## tetragonal Cu₂PtSc₂ (I4/mmm), uniaxially strained by -2.4% along [110]
r²SCAN results
DOS near EF (about ±0.2 eV): 0.361 states/eV per atom
strain energy Es: 5.501 meV/atom
uniaxial stress (+ tensile, − compressive): -4.528 GPa

## TaW2Al (Fm-3m)
GGA-PBEsol results
DOS near EF (about ±0.2 eV): 0.927 states/eV per atom
Fermi velocity averaged over the Fermi surface: 4.330 10⁵ m/s

## tetragonal TaHf₂Si₂ (P4/mbm)
LAK results
DOS near EF (about ±0.2 eV): 0.319 states/eV per atom

## Ru3GaC (Pm-3m)
r²SCAN results
DOS near EF (about ±0.2 eV): 0.879 states/eV per atom
GH: 135.9 GPa
isotropic Young's modulus in the Voigt–Reuss–Hill (VRH) scheme: 348.9 GPa
elastic tensor component C11: 534.6 GPa
elastic tensor component C12: 135.9 GPa
elastic tensor component C44: 104.7 GPa

## orthorhombic CoTaTi (Fmmm), (010) in-plane biaxial strain of +4.5%, no out-of-plane cell relaxation
r²SCAN results
DOS near EF (about ±0.2 eV): 1.194 states/eV per atom
strain energy Es: 72.10 meV/atom
average in-plane stress (tensile positive): 15.68 GPa

## orthorhombic AgAu₄Sb (Cmmm)
HISS results
remark: doubtful: the k-mesh, or the interpolation on it, may be too coarse
DOS near EF (about ±0.2 eV): 0.266 states/eV per atom

## hexagonal Co₅Ru (P6̄2m)
PBEsol+SOC results
DOS near EF (about ±0.2 eV): 1.515 states/eV per atom
maximum spin magnetic moment on a single atom: 1.577 Bohr magnetons
largest absolute orbital contribution to an atom's magnetic moment: 0.075 Bohr magnetons

## tetragonal Co₄W₂Nb (I4mm), fixed NbW₂Mo₄ cell
MS-PBEl results
DOS near EF (about ±0.2 eV): 0.960 states/eV per atom
spin polarization P close to the Fermi level: -2.24 %
maximum spin magnetic moment on a single atom: 2.034 Bohr magnetons

## tetragonal Ni₂Pt₃Co₂ (I4mm), uniaxially strained by +1.2% along [110]
r²SCAN results
remark: doubtful: the cells may be in different spin or electronic states, so their differences needn't come from the stated change
DOS near EF (about ±0.2 eV): 0.944 states/eV per atom
spin polarization P close to the Fermi level: -64.43 %
maximum spin magnetic moment on a single atom: 2.196 Bohr magnetons
strain energy Es: 2.133 meV/atom
uniaxial stress (+ tensile, − compressive): 1.386 GPa

## orthorhombic Fe₃Rh (Pmmn)
r²SCAN results
remark: doubtful: it relaxed to a cell whose proportions differ from the given one's by over 8%
DOS near EF (about ±0.2 eV): 0.592 states/eV per atom
spin polarization P close to the Fermi level: -51.75 %
maximum spin magnetic moment on a single atom: 3.123 Bohr magnetons

## TaCo2Cu (Fm-3m)
optB86b-vdW results
DOS near EF (about ±0.2 eV): 0.356 states/eV per atom
Fermi velocity averaged over the Fermi surface: 3.661 10⁵ m/s

## tetragonal Ru₅Sc₄Y (P4/mmm)
r²SCAN results
remark: doubtful
DOS near EF (about ±0.2 eV): 0.864 states/eV per atom